Simulation summary

Task: estimate the r2SCAN+rVV10 result for a 3-atom Mg cluster on bare β-Si3N4(0001) (lowest heaped or upright form) (remark: an atom lies within the surface; the surface is metastable, as it has a lower form).
Answer: shortest Mg-Mg distance in the cluster 3.11 Å, shortest interatomic distance to N in the surface 1.97 Å, Q_Bader of the cluster 4.78 e, cluster-projected net spin moment, Hirshfeld scheme 0.0 μB and cluster adhesion energy referenced to the unrelaxed gas-phase cluster in its supported shape (positive means bound) 8.91 eV

Q: What does PBEsol on r2SCAN geometries give for the point defect Cu(N) in hexagonal tantalum(III) nitride in P-62m (remark: not checked against measurements; may not be converged with the cell's size)?
A: The dissolution energy of Cu with bulk Cu and N2 as reference states is 7.32 eV.

Task: estimate the r²SCAN result for Ag solute atom at an Nb lattice site, coherent TB on (112), in cubic columbium in Im-3m (after sliding sideways from the ideal structure).
Answer: Bader charge of Ag at the site nearest the fault plane -1.07 e, nearest-neighbour distance of Ag at the site closest to the fault plane 2.863 Å, Q_Bader(Ag), far from the fault -1.10 e, shortest interatomic distance to Ag at a site far from the fault 2.907 Å and relaxation volume Ω_rel in the bulk-like region distant from the fault -1.2 Å^3

Q: What does PBEsol give for randomly placed Ta atoms on Ir sites in Ir in Fm-3m (5.8 per 100 lattice sites)?
A: The atomic RMSD from ideal lattice sites is 0.03 Å and the largest principal strain against the perfect crystal at equal volume, in any cell, uncertain by up to 2 points is 0.1 %.

Q: What does PBEsol give for Ta-vacancy-assisted migration of Ta-site W in cubic tantalum(IV) carbide (path: the lowest for long-range travel) (remark: a rival form or path lies close; not checked against measurements)?
A: The migration energy Em at ΔV/V0 = -1.5% (hydrostatic) is 5.511 eV, the migration energy Em at ΔV/V0 = +1.5% (hydrostatic) is 5.046 eV, the Em at -2% biaxial (001) in-plane strain, most favourable orientation is 5.427 eV, the Em at +2% biaxial (001) in-plane strain, most favourable orientation is 4.325 eV, the activation energy for migration in the most favorable orientation, uniaxially stressed along [100] to -1% strain is 5.189 eV and the activation energy for migration in the most favorable orientation, uniaxially stressed along [100] to +1% strain is 5.075 eV.

Task: estimate the ωB97M-V//ωB97X-D3(BJ) result for homolysis of the WCl4(thf)–Cl bond in gas-phase WCl5(thf) (thf: tetrahydrofuran) (remark: not checked against measurements).
Answer: bond cleavage energy at 0 K 2.64 eV

Task: estimate the HSE06 on r2SCAN geometries result for an O atom (bonded to 1 In and 3 Zn at 1.94 to 2.15 Å) in a-InZnO (In:Zn = 1:3) (defect-free, quenched sample 7) (remark: such values missed their lab check; a learned potential made the glass).
Answer: ¹⁷O quadrupolar coupling constant C_Q -1.70 MHz

Q: What does ωB97M-V//ωB97X-D3(BJ) give for the gas-phase abstraction MoO2Cl2 + GeH3 → MoO2Cl + GeH3Cl (remark: this method missed its lab check on activation energies; the saddle lies below the separated products; part of the path wasn't followed, so the barrier may be higher)?
A: The transition-state enthalpy at 298 K (relative to the separated reactants, doublet path) is -14.6 kJ/mol.